NiAl (Pm-3m, no. 221), isolated 0.61 nm thick (110) slab, 3 atomic layers, with 8.6 H atoms/nm² adsorbed in an ordered layer on the top face, 300 K, current along [001] by DFT-r2SCAN (remark: not checked against measurements) -> ballistic conductance per unit width at E − EF = -0.2 eV 8.57 G₀/nm, ballistic conductance per unit width at E − EF = -0.1 eV 7.66 G₀/nm, ballistic conductance per unit width at E − EF = +0.1 eV 6.72 G₀/nm, ballistic conductance per unit width at E − EF = +0.2 eV 6.46 G₀/nm